Computed values

Calculations on Na₂CdSbS₄ (No. 3) with r2SCAN meta-GGA yield a ΔHf of -0.82 eV atom⁻¹. With r2SCAN+rVV10, we obtain for MgCdTe2 (Pmc21) a ΔHf of -0.77 eV atom⁻¹. Calculations on Mn3Fe2Se6 (C222) with r2SCAN meta-GGA yield a ΔHf of -0.64 eV atom⁻¹. With r2SCAN meta-GGA, we obtain for NdZn (Cmcm) a ΔHf of -0.30 eV atom⁻¹. Calculations on MgFe₂S₄ (No. 160) with r2SCAN meta-GGA yield a ΔHf of -0.76 eV atom⁻¹. With r2SCAN+rVV10, we obtain for TlBiO2 (Pmc21) a ΔHf of -1.03 eV atom⁻¹. With GGA-PBE, we obtain for Mn₂Co₂C (No. 123) a ΔHf of 0.07 eV atom⁻¹. With r2SCAN meta-GGA, we obtain for ScCr₂B₄ (No. 71) (nonmagnetic calculation) a ΔHf of -0.52 eV atom⁻¹.